DFT results

compound & symmetry & case & theory & shortest I···I pair distance d_min [Å] \\
\hline
Se₁₈S₈I & P1 & far pair & r2SCAN+D3(BJ) & 4.347 \\